formula & symmetry & case & method & remark & result & experiment \\
\hline
WGeSi (001) & Cmcm, orthorhombic & 11.6 Å film & r²SCAN & - & vacuum work function 4.4 eV & - \\
TiV3O8 & Cmmm, orthorhombic & - & r²SCAN & - & electronic DOS in a window of about ±0.4 eV centered on the Fermi energy 0.429 states/eV per atom; spin polarization near the Fermi level 99.82 %; maximum local spin moment 0.857 μB & - \\
BeZn2S2Te (010) & Imm2, orthorhombic & 3.9 Å film & PBEsol & doubtful: it includes the strain energy of another functional's geometry & γ_surf 0.5 J m⁻² & - \\
CdTeMoO6 & P-421m, tetragonal & - & SCAN & - & calculated minimum direct band gap 3.482 eV & band gap = 3.59 eV (tetragonal) \\
VWSi2C4 & P3m1 & - & PBE & - & electronic DOS in a window of about ±0.4 eV centered on the Fermi energy 0.475 states/eV per atom & - \\
SnGeSiN4 & Pm, monoclinic & Sb_Sn (site 1 of 2), 1 in 4 & MACE-MPA-0 (machine-learned potential) & - & substitution energy 0.9 eV & - \\
1T-SnSe2 & P-3m1, trigonal & isolated sheet, 2 layers & LDA & - & calculated E_gap 0.5 eV & SnSe2 (P-3m1): band gap = 1.0 eV (n-type) \\
VSSe & P3m1, trigonal & isolated sheet, 1 layer & PBEsol & doubtful & electronic DOS in a window of about ±0.2 eV centered on the Fermi energy 0.885 states/eV per atom & - \\